Calculated properties

formula & system & functional & change in the cell's outward dipole (at the transition state, from the surface before the step) [e Å] & Hirshfeld charge of the reacting Si atom (at the transition state) [e] & Hirshfeld charge of the reacting H atom (at the transition state) [e] & Hirshfeld charge of the reacting P atom (at the transition state) [e] & Hirshfeld charge of the reacting N atom (at the transition state) [e] \\
\hline
Si(100)-(2×1), with one H on each dimer atom & reaction Si-H* + P(NMe2)3 → Si-P(NMe2)2* + HNMe2 (ligand exchange on a hydrogen-ended surface), 1.18 nm² cell & r²SCAN+rVV10 & 1.04 & -0.06 & 0.08 & 0.28 & -0.09 \\